Calculations on a free-standing (100) film of 8 cation layers cut from anatase (I41/amd) TiO2 (2×1 cell, with 4 H2O taken up on each face per 72 Å² cell) with PBEsol on r2SCAN+rVV10 geometries (remark: not checked against measurements; sensitive to the arrangement of H) yield an absolute electrostatic potential energy difference between the vacuum regions on either side of the slab of 0.00 eV.
With ωB97M-V/SMD//B3LYP-D4, we obtain for the reaction of HF with In(OH)2(H2O)–PH2 (model compound for InP) that cleaves the In–P linkage in aqueous solution (3 extra explicit H2O, [etchant] = 1 M, incoming ligand coordinates to the metal first) (remark: this method missed its lab check; includes the metal's uptake of water; the metal may hold too few waters) an E_el(reactant complex) − E_el(separated reactants) of -100.5 kJ/mol, an electronic energy of the first transition state relative to the separated reactants (H transfer) of -0.3 kJ/mol, an electronic energy of the first intermediate relative to the separated reactants (with the bond whole and no new group other than water on the metal) of -51.7 kJ/mol, an E_el(INT2) − E_el(separated reactants) with the bond intact and a new non-H2O ligand on the metal of -61.5 kJ/mol, a ΔE_el of the In–P bond-breaking transition state TS3 vs. separated reactants of -53.1 kJ/mol and an E_el(product complex) − E_el(separated reactants) of -55.0 kJ/mol.
With r2SCAN ΔSCF, we obtain for an In atom (with a share of the trapped electrons; neighbours O at 2.04, 2.11 and 2.16 Å; nearest metal In at 2.84 Å; 3.18 Å from the defect) at interstitial H (charge -1; as a hydroxyl; nearest metals In at 2.6 Å, In at 2.6 Å, In at 2.7 Å, Ga at 2.8 Å and Ga at 2.9 Å) in amorphous oxide of In and Ga in the atomic ratio 3:1 (remark: not checked against measurements; a learned potential made the glass; it may ionize in a larger cell; metals trap two of the electrons, and in HSE06 such forms are almost never as stable as charge +1; without the cell's charged background, about 0.2 eV higher per unit of positive charge) an In 3d XPS binding energy shift vs. the mean over In atoms in the defect-free film of -0.54 eV.
Calculations on a surface Hf atom (bonded to 6 O, and to C of the adsorbate; 1.4 Å below the adsorbate-free surface's top heavy atom) beside intact adsorbed Ru(EtCp)2 on clean (-111) face of HfO2 in the monoclinic phase (coverage = 0.76/nm2) with r2SCAN ΔSCF on r2SCAN+rVV10 geometries (remark: its lab check passed, but had no case like this; less sure for a transition metal in a compound) yield a binding energy offset of the hafnium 4f7/2 photoemission peak from the substrate's own peak of 0.05 eV, an initial-state component of the Hf 4f7/2 binding energy shift with respect to the substrate line of 0.12 eV and a final-state term of ΔE_B(Hf 4f7/2) relative to the substrate peak of -0.07 eV.
Calculations on the reaction Si2H6(g) → Si2H5* + H* (dissociative adsorption) at the two atoms of one dimer (bare Ge and bare Ge) on clean Si(001)-2×1 (2.36 nm² cell) with transition-state theory on rev-vdW-DF2//r2SCAN+rVV10 (remark: r2SCAN+rVV10 missed its lab check on barriers) yield a lg(k/s⁻¹), adsorbed state → TS, at 800 °C of 9.3 and a lg(k/s⁻¹), adsorbed state → TS, at 1000 °C of 9.7.
With HSE06, we obtain for a nearest-neighbor V_In–Ga_Zn pair in monoclinic IGZO (space group #10) (Ga and Zn ordered in rows, charge -1, spin 1/2, on the In site with 6 O at a mean 2.19 Å, about Cs symmetry, nucleus: In with 6 O at 2.15 to 2.21 Å, 3.83 Å from the atom with the most spin) a quadrupolar coupling constant C_Q of ¹¹⁵In of 149 MHz, an EFG asymmetry parameter η of 0.75 and an atomic spin population (Voronoi partitioning) of 0.000 electrons.
With ωB97M-V/SMD//B3LYP-D4, we obtain for the aqueous oxidation of the Si-Si bond of SiH(SiH3)2-SiH3 (a cluster model of silicon) by H2O2 with H3O⁺ (one-step oxidation mechanism, with 3 additional explicit waters, etchant as a preformed complex at 1 M) (remark: this method missed its lab check) a Δ‡G at 25 °C (greatest increase from the reactants or any preceding local minimum) of 142.5 kJ/mol and a log10 of the Eyring rate constant per bond (s⁻¹) at 25 °C and 1 M preassociated etchant of -12.2.
With RPBE on rescaled r2SCAN geometries, we obtain for a suspended 0.82 nm diameter [100]-oriented nanowire of cubic ruthenium aluminide (space group #221) (12-atom Al6Ru6 repeat unit, axial transport at 300 K) (remark: not checked against measurements; functionals differ widely on its moments) a ballistic conductance for a Fermi level shift of -0.2 eV of 9.48 G₀, a ballistic conductance for a Fermi level shift of -0.1 eV of 8.86 G₀, a ballistic conductance for a Fermi level shift of +0.1 eV of 8.21 G₀ and a ballistic conductance for a Fermi level shift of +0.2 eV of 8.17 G₀.
With PBEsol + dilute-defect thermodynamics with r2SCAN vibrations, we obtain for Mo_Al in monoclinic Mo3Al8 (space group #12) (Wyckoff multiplicity 4, site symmetry m, lowest such form found, β = 101°) (remark: not checked against measurements) a log10 of the equilibrium defect site fraction (per lattice site) at 400 °C, on-stoichiometry of -12.0, a base-10 logarithm of the equilibrium number of defects per lattice site at 400 °C in off-stoichiometric material with 0.2 at.% excess aluminum of -21.8 and a base-10 logarithm of the equilibrium number of defects per lattice site at 400 °C in off-stoichiometric material with 0.2 at.% excess molybdenum of -2.7.
With r2SCAN+rVV10, we obtain for an anatase TiO2 supercell of 8 formula units with 1 Nd and 1 Ta substituting for Ti (lowest-energy config. found, stress σ = 0, s.g. P1) (remark: not checked against measurements) an average distance from Ti to its bonded neighbors of 1.938 Å, a CN_eff(Ti) of 5.6, an average distance from Nd to its bonded neighbors of 2.314 Å, a CN_eff(Nd) of 5.8, an average distance from Ta to its bonded neighbors of 1.971 Å and a CN_eff(Ta) of 5.9.
With r2SCAN+rVV10, we obtain for the reaction Si-H + HCl → Si-Cl + H2 of one molecule with one Si-H bond in Si36N22C28H54 model of a-SiCN:H at 39 at% H (one representative site: d(Si–H) = 1.5 Å, attacked Si neighbors 1 H + 1 N + 2 C, leaving H neighbors 1 Si) (remark: this method missed its lab check on reaction energies; the glass is a bond-switching model) a G(products) − G(reactants) at 25 °C with the by-product in the gas phase and each gas at 1 bar of -1.04 eV, a G(products) − G(reactants) at 400 °C with the by-product in the gas phase and each gas at 1 bar of -0.95 eV and a G(products) − G(reactants) at 900 °C with the by-product in the gas phase and each gas at 1 bar of -0.87 eV.
With r2SCAN, we obtain for wurtzite GaN with 33.3% Lu on the cation sublattice ((0001) layer biaxially strained by +1%, one Ga32Lu16N48 quasirandom cell, no configurational averaging) (remark: the same calculation in HSE06 missed its lab check) a calculated electronic band gap (counting any defect levels) of 2.28 eV.
Calculations on a Se vacancy near the interface of amorphous HfO2 on monolayer WSe2 (1.6 Å into the monolayer WSe2 from interface 1) with TASK (remark: one site in one model; the same calculation in HSE06 missed its lab check) yield a CTL (0/-1) referenced to the VBM of single-layer WSe2 of 1.14 eV.
With rev-vdW-DF2//r2SCAN+rVV10, we obtain for the reaction La* + 3 F* + 3 H2(g) → La vacancy + LaH3(g) + 3 HF(g) at a top La atom (originally bonded to 9 F) on (0001) facet of LaF3 (1.33 nm² surface cell) (remark: r2SCAN+rVV10 missed its lab check on which materials etch) an overall reaction energy, normalized per atom removed of 12.98 eV.
With ωB97M-V without VV10//ωB97X-D3(BJ), we obtain for gaseous BrF (name: bromine monofluoride) (remark: not checked against measurements) a mean electronic polarisability at zero frequency of 3.60 Å^3.
Calculations on an H atom (neighbours Zn at 1.73 Å (which has 4 O), Zn at 2.02 Å (5 O); nearest O at 2.45 and 2.50 Å) with the most spin in its sphere at interstitial H (charge 0; as H on metal; nearest metals Zn at 1.7 Å, Zn at 2.0 Å, Zn at 3.0 Å, Zn at 3.2 Å and In at 3.3 Å) in amorphous multicomponent oxide with In, Ga and Zn cations in a mole ratio of 1:1:4 with r2SCAN (remark: a learned potential made the glass; the structure isn't a minimum in HSE06; this form is never the stable one in HSE06) yield an isotropic ¹H HFCC of 842 MHz, a ¹H A-tensor principal value (smallest by absolute value) of 840 MHz, a principal value of A(¹H) with the second-largest magnitude of 841 MHz and a ¹H HFCC (largest-magnitude principal component) of 844 MHz.